| formula | method | remark | electronic dielectric constant | ε_static |
|---|---|---|---|---|
| amorphous 42.4MgO–36.4SiO₂–16.4B₂O₃–4.8Al₂O₃ (mol%) | r²SCAN+rVV10 | a learned potential made the glass | 2.47 | 7.11 |
| amorphous Ge₁₀P₅Se₇₈Te₇ | r²SCAN+rVV10 | a learned potential made the glass | 7.95 | 12.1 |
| amorphous Al47Si33Hf20 oxide | r²SCAN+rVV10 | a learned potential made the glass | 2.92 | 8.54 |
| amorphous 40.3ZnO–19.5Ga₂O₃–14.8In₂O₃–25.5ZrO₂ (mol%) | r²SCAN+rVV10 | a learned potential made the glass | 4.02 | 16.0 |
| amorphous Ta88La12 oxide | r²SCAN+rVV10 | a learned potential made the glass | 4.19 | 19.3 |
| amorphous In47Ga37Zn16 oxide | r²SCAN+rVV10 | a learned potential made the glass | 4.12 | 15.2 |
| amorphous 38.8In₂O₃–45SnO₂–16.3Al₂O₃ (mol%) | r²SCAN+rVV10 | a learned potential made the glass | 4.09 | 14.3 |
| amorphous 70ZnO–30ZrO₂ (mol%) | r²SCAN+rVV10 | a learned potential made the glass | 4.27 | 19.4 |